Simulation summary

* NpAcBa2N4 (P2/m, No. 10): r2SCAN meta-GGA unsigned on-site spin magnetic moment (Np, w/ SOC) 1.55 μ_B, total ms (with SOC) 1.61 μB per formula unit
* YbAl3CmO7 (Cmm2, No. 35): r2SCAN meta-GGA absolute local spin moment on curium including SOC 6.26 μ_B
* ScAmSb (P4/nmm, No. 129): r2SCAN+rVV10 unsigned on-site spin magnetic moment (Am, w/ SOC) 6.57 μ_B, unsigned on-site spin magnetic moment (Sc, w/ SOC) 0.79 μ_B, total ms (with SOC) 8.74 μB per formula unit
* Pt7Eu2 (P6_3/mmc, No. 194): r2SCAN meta-GGA unsigned on-site spin magnetic moment (Eu, w/ SOC) 6.64 μ_B, total ms (with SOC) 13.34 μB per formula unit
* CeScI4 (P2/m): r2SCAN+rVV10 unsigned on-site spin magnetic moment (Ce, w/ SOC) 1.47 μ_B, unsigned on-site spin magnetic moment (Sc, w/ SOC) 0.68 μ_B, total ms (with SOC) 2.92 μB per formula unit
* AmSiBO5 (P3_1, No. 144): r2SCAN meta-GGA unsigned on-site spin magnetic moment (Am, w/ SOC) 5.26 μ_B, total ms (with SOC) 5.83 μB per formula unit
* PaPdS3 (P2_1/c, No. 14): r2SCAN meta-GGA unsigned on-site spin magnetic moment (Pd, w/ SOC) 0.26 μ_B
* Cu2PbF6 (C2/m, No. 12): r2SCAN+U unsigned on-site spin magnetic moment (Cu, w/ SOC) 0.80 μ_B
* IrNa4O5 (I4, No. 79): r2SCAN meta-GGA unsigned on-site spin magnetic moment (Ir, w/ SOC) 0.98 μ_B, unsigned on-site spin magnetic moment (O, w/ SOC) 0.22 μ_B
* Tl2CaCuCl6 (P4/mmm): r2SCAN+rVV10 unsigned on-site spin magnetic moment (Cu, w/ SOC) 0.58 μ_B
* Ir2RhSr2 (Immm, No. 71): r2SCAN meta-GGA unsigned on-site spin magnetic moment (Rh, w/ SOC) 0.38 μ_B
* PuSr2Cs2O6 (C2/m, No. 12): r2SCAN+U unsigned on-site spin magnetic moment (Pu, w/ SOC) 1.99 μ_B, total ms (with SOC) 1.88 μB per formula unit